Formula, Case, Theory, Remark, Result
one CO molecule on free-standing pristine hexagonal bilayer SiO2, -, transition-state theory on HSE06-D3(BJ) on r²SCAN+rVV10 geometries, "not checked against measurements; rough, by a factor of ten or more; no tunnelling", "log10(rate/s⁻¹) for single-pore barrier crossing from the gas (p = 1 bar, T = 25 °C) -9.7; log10(rate/s⁻¹) for single-pore barrier crossing from the gas (p = 1 bar, T = 400 °C) -1.6"
one HF molecule on free-standing graphene with a divacancy whose 4 rim atoms are replaced by O, -, transition-state theory on HSE06-D3(BJ) on r²SCAN+rVV10 geometries, "not checked against measurements; rough, by a factor of ten or more; no tunnelling", "log10(rate/s⁻¹) for single-pore barrier crossing from the gas (p = 1 bar, T = 25 °C) -51.2; log10(rate/s⁻¹) for single-pore barrier crossing from the gas (p = 1 bar, T = 400 °C) -20.1"
one He atom on free-standing graphene with a Stone-Wales defect, -, transition-state theory on rev-vdW-DF2 on r²SCAN+rVV10 geometries, "not checked against measurements; rough, by a factor of ten or more; no tunnelling", "log10(rate/s⁻¹) for single-pore barrier crossing from the gas (p = 1 bar, T = 25 °C) -86.1; log10(rate/s⁻¹) for single-pore barrier crossing from the gas (p = 1 bar, T = 400 °C) -34.6"
one O2 molecule on free-standing monolayer h-BN with a six-atom hole (one ring) whose 6 rim atoms each carry one H, -, transition-state theory on rev-vdW-DF2 on r²SCAN+rVV10 geometries, "not checked against measurements; the molecule can also react with the sheet; rough, by a factor of ten or more; no tunnelling", "log10(rate/s⁻¹) for single-pore barrier crossing from the gas (p = 1 bar, T = 25 °C) -12.4; log10(rate/s⁻¹) for single-pore barrier crossing from the gas (p = 1 bar, T = 400 °C) -2.5"
one Ne atom on free-standing monolayer h-BN with a ten-atom hole (two fused rings) whose 8 rim atoms each carry one H, "the relaxed defect's two sides differ, and one is called the upper", transition-state theory on r²SCAN+rVV10, "not checked against measurements; rough, by a factor of ten or more; no tunnelling", "log10(rate/s⁻¹) for single-pore barrier crossing from the gas (p = 1 bar, T = 25 °C) 6.1; log10(A/s⁻¹) for barrier crossing through the sheet, per pore, from the gas at 1 bar and 25 °C 6.5; log10(rate/s⁻¹) for single-pore barrier crossing from the gas (p = 1 bar, T = 400 °C) 6.5; log10(A/s⁻¹) for barrier crossing through the sheet, per pore, from the gas at 1 bar and 400 °C 6.7"